DFT results

| Compound | Space group | Method | Formation energy per atom [eV atom⁻¹] |
|---|---|---|---|
| Rb2ZrF6 | P-3m1 | MS2 | -3.39 |